CsBC<sub>4</sub>N<sub>4</sub> (#88), neutral Cs monovacancy, supercell size: 40 atoms, reference: pure elements
functional: DFT (r2SCAN)
ΔE<sub>f</sub>: 7.8 eV

LaYPd4Al2 (P-6m2), neutral Pd interstitial, 32-atom cell, from the pure elements
functional: PET-OMat-S (machine-learned potential)
ΔE<sub>f</sub>: -0.6 eV

YbRu<sub>2</sub>Ge<sub>2</sub> (#139), neutral Ge-on-Ru antisite, supercell size: 25 atoms, reference: pure elements
functional: DFT-PBEsol
ΔE<sub>f</sub>: 1.2 eV

Ga<sub>7</sub>PAs<sub>6</sub> (#8), neutral Ga monovacancy (site 6 of 7), supercell size: 42 atoms, reference: pure elements
functional: BLYP
remark: doubtful: it includes the strain energy of another functional's geometry
ΔE<sub>f</sub>: 2.2 eV

Sc<sub>6</sub>RuP<sub>2</sub> (#157), neutral Ru-on-P antisite, supercell size: 27 atoms, reference: pure elements
functional: hybrid DFT (HSE06)
remark: doubtful: it includes the strain energy of another functional's geometry
ΔE<sub>f</sub>: 2.0 eV

NaCu<sub>4</sub>S<sub>4</sub> (#164), neutral Na monovacancy, supercell size: 36 atoms, reference: pure elements
functional: DFT (r2SCAN)
ΔE<sub>f</sub>: 2.0 eV

Mo3ReS6Te2 (Pmm2), neutral Te-on-S antisite (site 3 of 3), 24-atom cell, from the pure elements
functional: r²SCAN+D3(BJ)
ΔE<sub>f</sub>: 1.2 eV

Hf<sub>2</sub>Cr<sub>3</sub>Al (#166), neutral Al-on-Hf antisite, supercell size: 24 atoms, reference: pure elements
functional: PET-MAD-S 1.6 (machine-learned potential)
ΔE<sub>f</sub>: 0.6 eV

HfGeSi<sub>2</sub>O<sub>8</sub> (#71), neutral O monovacancy (next to 1 Ge, 1 Hf and 1 Si), supercell size: 36 atoms, reference: pure elements
functional: hybrid DFT (HSE06)
remark: doubtful
ΔE<sub>f</sub>: 4.5 eV

CsRbLi<sub>2</sub>Se<sub>2</sub> (#99), neutral Se monovacancy (site 1 of 2), supercell size: 48 atoms, reference: pure elements
functional: DFT-PBEsol
ΔE<sub>f</sub>: 4.4 eV

BaPt<sub>4</sub>In (#216), neutral Ba monovacancy, supercell size: 24 atoms, reference: pure elements
functional: DFT (r2SCAN)
ΔE<sub>f</sub>: 2.0 eV

TaCo (P63/mmc), neutral Ta-on-Co antisite, 36-atom cell, Co-rich
functional: hybrid DFT (HSE06)
remark: doubtful: it includes the strain energy of another functional's geometry
ΔE<sub>f</sub>: -0.3 eV